First-principles data

## CdGaAlSSe3 (space group P1), -2% biaxial strain in the (001) plane
HSE06 hybrid DFT results
a: 5.638 angstrom
length of lattice vector b: 5.684 angstrom
cell length c: 6.742 angstrom
density: 4.533 g/cm3
avg. NN distance rNN: 2.366 angstrom
minimum distance from Cd to its nearest neighbors: 2.547 angstrom

## AlPtSi (space group No. 216)
r2SCAN meta-GGA results
density: 8.523 g/cm3
avg. NN distance rNN: 2.511 angstrom
a: 5.798 angstrom
mean distance d_avg of the 4 nearest atoms from the Al site: 2.511 angstrom

## MoTiSi2C4 (space group No. 156)
vdW-DF2 results
lowest q = 0 optical phonon frequency ν_opt (minus sign if imaginary): 103.6 cm^-1

## α′-InAg3 (space group No. 221), uniaxial [111] strain of +1%
HISS results
DOS near EF (about ±0.2 eV): 0.234 states/eV per atom
mean Fermi velocity ⟨vF⟩: 14.87 10⁵ m/s